## β-Si3N4 (P63/m), O on N's site next to interstitial O, charge 0, spin 1/2, on the N site with 3 Si at a mean 1.73 Å, about Cs symmetry, nucleus: N with 3 Si at 1.77 Å, 2.22 Å from the atom with the most spin
r2SCAN on HSE06 geometries results
remark: in a test radical the isotropic part was over 25% off the all-electron value
a_iso(¹⁴N): 26.3 MHz
¹⁴N anisotropic hyperfine constant b (A∥ = a + 2b): 16.5 MHz